DFT results

MgPdTe (space group F-43m) was studied in DFT (PBE), where its net spin moment equals 0.00 μ_B/atom.
Within r2SCAN+rVV10, ThO2 (space group P-62m) is found to have a volumetric mass density of 10.92 g/cm^3 and an atomisation energy per atom of 8.13 eV/atom. Experiment gives ThO2 (Fm-3m) a cohesive energy of 8.022 eV per atom (heats of formation). Experiment gives ThO2 (face-centred cubic, Fm-3m) a density of 10 g/cm³.
Within r2SCAN+rVV10, VSi2O2N2 (space group P-3m1) is found to have a net spin moment of 0.00 μ_B/atom.
Li2MgS2 (space group P-3m1) was studied in HSE06 hybrid DFT, where its net spin moment equals 0.00 μ_B/atom.